When Ir(acac)2(ads) on Ir(111) (acac: acetylacetonate) is calculated with rev-vdW-DF2, the shortest adsorbate-surface Ir-Ir bond length is 2.62 Å, the d_min(C–Ir), adsorbate C to surface Ir is 2.28 Å, the max. C-C bond length (adsorbate) is 1.50 Å, the Ir–O bond length in the adsorbate is 2.00 Å and the C–O bond length in the adsorbate is 1.27 Å.